First-principles data

| crystal | space group | case | method | remark | result |
|---|---|---|---|---|---|
| CaC2N2Se2 | C2/c | +1.2% uniaxial strain along [010] | DFT-PBEsol | - | E_strained − E_unstrained 0.262 meV atom⁻¹; tension-positive uniaxial stress 0.386 GPa |
| gamma-WO₃ | - | uniaxial ε_[100] = -3%, ε⊥ = 0 | PET-OMat-S (machine-learned potential) | doubtful | E_strained − E_unstrained 7.889 meV atom⁻¹; tension-positive uniaxial stress -5.945 GPa |
| YBi₃O₄Se₂ | Amm2, #38 | (001)-plane biaxial strain: +1%, cell clamped out of plane | r²SCAN+rVV10 | - | E_strained − E_unstrained 2.764 meV atom⁻¹; average in-plane stress (tensile positive) 2.421 GPa |
| Zn₂TeSe | Cm, #8 | (001) in-plane biaxial strain of +1.6% | Stillinger-Weber (force field) | - | E_strained − E_unstrained 1.681 meV atom⁻¹; average in-plane stress (tensile positive) 0.521 GPa |
| NiAs-type SnCu | - | (101̄0)-plane biaxial strain: +2.4%, cell clamped out of plane | HSE03 | - | E_strained − E_unstrained 11.76 meV atom⁻¹; average in-plane stress (tensile positive) 3.757 GPa |
| BaSnF6 | Fm-3m | -0.8% biaxial strain in the (001) plane | DFT-PBEsol | - | E_strained − E_unstrained 1.166 meV atom⁻¹; average in-plane stress (tensile positive) -1.026 GPa |
| GaBP₂ | P3m1, #156 | (0001) in-plane biaxial strain of -3% | revTPSS | - | E_strained − E_unstrained 23.41 meV atom⁻¹; average in-plane stress (tensile positive) -8.009 GPa |
| CaBiS2Br | C2/m | +3% biaxial strain in the (010) plane | DFT-PBEsol | - | E_strained − E_unstrained 8.569 meV atom⁻¹; average in-plane stress (tensile positive) 1.606 GPa |
| K₂ThCu₂S₄ | C2/m, #12 | (100) in-plane biaxial strain of +1% | DFT-r2SCAN | - | E_strained − E_unstrained 1.200 meV atom⁻¹; average in-plane stress (tensile positive) 0.809 GPa |
| Ge₅Si₃ | Pm, #6 | (001) in-plane biaxial strain of +1.2% | MACE-MPA-0 (machine-learned potential) | - | E_strained − E_unstrained 3.213 meV atom⁻¹; average in-plane stress (tensile positive) 1.899 GPa |
| CaAg₃Ga₂ | Cmmm, #65 | (001) in-plane biaxial strain of +1% | MACE-MPA-0 (machine-learned potential) | - | E_strained − E_unstrained 1.191 meV atom⁻¹; average in-plane stress (tensile positive) 0.924 GPa |
| zinc-blende AlP | F4̄3m, #216 | (111) in-plane biaxial strain of +1.5% | DFT-r2SCAN | - | E_strained − E_unstrained 5.693 meV atom⁻¹; average in-plane stress (tensile positive) 2.898 GPa |